Within PET-OMat-S (machine-learned potential), GaAl2PAs2 [P3m1] (-1% biaxial strain in the (0001) plane) is found to have an average volume per atom of 22 A^3/atom. A 2D form of PbO (+1% biaxial strain in its plane) was studied in HSE06@PBE, where its CBM depth below vacuum equals 1.9 eV. As measured, unstrained SnS2 (P-3m1) has an electronic permittivity of 7.6 (in the basal plane, infrared reflectivity). SnS2 [I-42d] (+1.2% biaxial strain in the (001) plane) was studied in PBE, where its lowest zone-centre optic mode frequency (negative when imaginary) equals 64.97 cm⁻¹ and its relative permittivity εr (electronic contribution, averaged over directions) equals 5.155. Within r2SCAN+rVV10, Sc3Li2NaN3Cl3 [Cm] (+2.4% biaxial strain in the (010) plane) is found to have an average volume per atom of 15 A^3/atom.